Calculated properties

1. gas-phase reaction SiH2(NMe2)2 + HF → SiH2F(NMe2) + HNMe2: PBE0-D3(BJ) (remark: not checked against measurements) enthalpy change of the reaction at 298 K -78.4 kJ mol⁻¹, reaction entropy at 298 K and 1 bar 28 J/(mol K)
2. clean Pt(111) surface, reaction Hacac → C5H7O2* + H* (by C-H scission, with further changes of bonds; Hacac = acetylacetone (enol)), 1.07 nm² surface unit cell: rev-vdW-DF2//r²SCAN+rVV10 (remark: r2SCAN+rVV10 missed its lab check on barriers; its electronic state is in doubt) activation energy from the adsorbed state 0.79 eV, apparent barrier (transition state vs. separated reactants) -0.31 eV
3. amorphous ternary oxide containing indium and zinc in a mole ratio of 1 to 3, O atom (bonded to 1 In and 3 Zn; 3.89 Å from the defect) at an O vacancy (charge 0; the missing O was bonded to 1 In and 3 Zn; nearest metals Zn at 1.7 Å, In at 1.9 Å, Zn at 1.9 Å, Zn at 2.2 Å and Zn at 3.0 Å): LAK on r²SCAN geometries (remark: such values missed their lab check; a learned potential made the glass; it may ionize in a larger cell) ¹⁷O QCC (C_Q) 2.58 MHz
4. NbRh3 (space group P63/mmc): RPBE + Boltzmann transport (remark: the same calculation in r2SCAN missed its lab check) phonon-limited electrical resistivity along a at 295 K 12.4 uOhm cm, ρ<sub>c</sub>(295 K), phonon-limited 11.3 uOhm cm, ρ<sub>ph</sub>,avg at 295 K (average over directions) 12.0 uOhm cm